We ran r²SCAN on Ca2Pd3In [R-3m] and found that its lowest optical phonon at the zone centre (negative if imaginary) is 73.95 cm⁻¹.
When Cu2GaFeTe4 [I-4] is calculated with MACE-MPA-0 (machine-learned potential), the volume is 27.7 Å³ per atom.
We ran r²SCAN on SrYLiSe3 [#63] and found that its lowest optical phonon at the zone centre (negative if imaginary) is 44.36 cm⁻¹.
When CaAg4P2 [#65] (at 5 gigapascals) is calculated with SOGGA, the volume is 16.7 Å³ per atom.
We ran HISS on CdMg2S2Se [#160] (at 8 gigapascals) and found that its calculated band gap is 3.31 eV.
We ran PBEsol on LaMgNi2Ga2 [P-3m1] (at 6 GPa) and found that its volume is 16.6 Å³ per atom.
When LiRhSe2 [R3m] is calculated with HSE06, the volume is 19.6 Å³ per atom.
When ZrS2 (hexagonal, P-3m1) is measured, the formation enthalpy is -577.4 kJ/mol, or -1.995 eV/atom (298 K). We ran SCAN on ZrS2 [Fd-3m] (remark: doubtful: it includes the strain energy of another functional's geometry) and found that its formation energy is -1.85 eV per atom.